Simulation summary

Formula  Symmetry  Theory  Remark  Mixing energy relative to Sc3InN4 and Al3InN4 in the Pmmm structure [meV/atom]
orthorhombic ScAl2InN4  Pmmm, #47  MACE-MPA-0+D3(BJ) (machine-learned potential)  doubtful: the cell and its end members may not have kept one structure  113.1